formula & case & method & remark & adiabatic electron affinity (AEA) with the anion as a loose complex of fragments [eV] \\
\hline
gaseous MoCl5(NHtBu) & name: (tert-butylamido)pentachloromolybdenum & B2GP-PLYP-D3(BJ)//ωB97X-D3(BJ) & not checked against measurements; the neutral has a lower form; this method's vertical and adiabatic electronic energies are in an impossible order, so at least one is poor & 4.74 \\